| compound | symmetry | case | functional | remark | result |
|---|---|---|---|---|---|
| HgReCl6 | C2 | - | r2SCAN+rVV10 | - | volume 26 Å³/atom |
| Cu2ZnO3 | I-4m2 | - | r2SCAN | - | formation energy -1.0 eV/atom |
| RhPtBi4 | C2/m | treated as non-magnetic | r2SCAN | - | shear modulus 14 GPa; Young's modulus 37 GPa |
| Tl2HfF6 | C2/c | - | r2SCAN+rVV10 | - | density 8.43 g/cm³; energy above competing phases -25 meV/atom; cohesive energy 5.06 eV/atom |
| Cs2MnFeCl6 | C2/m | - | r2SCAN+U | - | net magnetic moment 0.5 μB/atom |
| ordered K0.2Li0.8I | I-4 | - | r2SCAN | - | net magnetic moment 0.0 μB/atom |
| V2NH | I41/amd | - | r2SCAN | - | calculated band gap 0.0 eV |
| Ge5Sb2Te5 | P3m1 | - | r2SCAN+D4 | - | volume 28 Å³/atom |
| Ba2ZnAs2 | Ibam | gap: G0W0, wavelength: 589, thickness: 500 | r2SCAN with independent particles and G0W0's gap, where absorption reaches 1 per μm | by direct transitions alone, 0.20 eV above the indirect gap | photon energy at which absorption reaches 1 per μm 1.61 eV |
| Sr2HoWO6 | C2/m | - | r2SCAN+U | 4f moments left out | largest atomic moment 0.42 μB; magnetisation 0.00 T; lead of parallel spins over the best other order -15 meV per magnetic atom |
| Ca2EuUN4 | I4/mmm | - | r2SCAN | the magnetic order is undecided | largest atomic moment 6.45 μB; magnetisation 0.67 T; size of the spin polarisation at Fermi level 100 %; lead of parallel spins over the best other order 2 meV per magnetic atom |
| EuRh4BH2 | Cmmm | - | r2SCAN | - | largest atomic moment 6.45 μB; magnetisation 0.62 T; size of the spin polarisation at Fermi level 43 % |
| K2TlVSe4 | I-42m | - | r2SCAN+rVV10 | - | net magnetic moment 0.0 μB/atom |
| Ni5CuGa2Al2 | R-3m | - | r2SCAN | - | formation energy -0.4 eV/atom |
| Y(OH)3 | Pmn21 | - | r2SCAN+rVV10 | - | calculated least direct gap 5.30 eV |
| Li4Ba3Ti2N6 | Pnnm | - | r2SCANh | - | net magnetic moment 0.0 μB/atom |